DFT results

## AgCuCdSnSe4 (I-4), (112) surface
r2SCAN+rVV10 results
E_surf: 0.55 J m⁻²

## TiW2Re(015) surface (Immm)
r2SCAN results
electron work function: 4.09 eV

## Zn2GaO2N (Cmc21)
HSE06 results
average volume per atom: 11.8 Å³ per atom

## Sc16Ge15NbO56 (R-3m)
r2SCAN results
heat of formation: -2.79 eV atom⁻¹

## Sr7CaRh8Te8O48 (C2)
r2SCAN results
modulus of rigidity: 47 GPa
Young's modulus: 123 GPa

## IrPS (P213), (110) surface
r2SCAN results
E_surf: 2.10 J m⁻²

## Al54AsN53 (R3)
r2SCAN results
ρ: 3.31 g/cm^3
formation energy with respect to competing phases: 33 meV/atom
atomisation energy per atom: 5.75 eV atom⁻¹

## NaLiTe (P4/nmm)
TDDFT on the F centre (PBE0, in an embedded cluster) results
mean F-center absorption energy (TDDFT): 2.23 eV
photon energy hν of the lowest F-centre band component (TDDFT): 2.032 eV
TD-DFT splitting of the F-centre absorption band: 0.29 eV